We ran SCAN on ordered Mg0.5Cd0.5Se in I-42d, No. 122 (remark: doubtful: it includes the strain energy of another functional's geometry) and found that its formation energy is -1.07 eV/atom.

We ran DFT (LDA) on Ca2B2SiO7 in P-421m and found that its mean electron effective mass is 0.60 m_e.